Computed values

- CaF2-type NiSi₂, sheared by +3% between the [001] and [110] axes: PET-OMAD-S (machine-learned potential) (remark: without LO-TO splitting) top zone-centre optical mode 329 cm⁻¹